{"compound": "In3P2As", "space_group": "Imm2", "method": "PET-OMat-S (machine-learned potential)", "Debye temperature from elastic constants [K]": 270.4}